Simulation summary

ωB97M-V//r2SCAN+rVV10 predicts that SiHMe3 adsorbed on α-quartz SiO2(0001) with 9.7 geminal silanols per nm² (coverage 0.70 per nm², intact) (remark: the same calculation in r2SCAN+rVV10 missed its lab check) has a ΔE_ads (negative means binding) of -0.43 eV. ωB97M-V//r2SCAN+rVV10 predicts that Ta(NMe2)5 adsorbed on amorphous Al2O3 with 7.2 F per nm² (coverage 0.45 per nm², intact) (remark: not checked against measurements; partly dissociated, with a bond stretched by over 18%; one small patch, and a learned potential made the glass; the surface is metastable, as it has a lower form; a bond of the surface opens) has a ΔE_ads (negative means binding) of -2.28 eV. r2SCAN+rVV10 predicts that SiH₄ on Si(100)-(2×1) with each dimer atom capped by a single Cl (coverage 0.85 per nm², intact) (remark: not checked against measurements) has a ΔE_ads (negative means binding) of -0.13 eV. r2SCAN+rVV10 predicts that atomic O adsorbed on fluorinated monoclinic HfO2(001), with 7.6 bridging F per nm² (coverage 0.95 per nm²) (remark: not checked against measurements; one of several forms of this termination; the surface is metastable, as it has a lower form) has a ΔE_ads (negative means binding) of -2.00 eV and a ΔE_ads relative to ½ O₂(g) of 0.83 eV.